Computed values

crystal  space group  functional  electronic contribution to the dielectric constant from r2SCAN
monoclinic YMoN3  #15  r2SCAN  7.18
triclinic Cu2MoO4  #2  r2SCAN  8.27
HgCd2Te2Se  I-4m2  r2SCAN  9.32
orthorhombic Mg2ZrO4  #74  r2SCAN  3.44
orthorhombic SrO2  #71  r2SCAN  2.97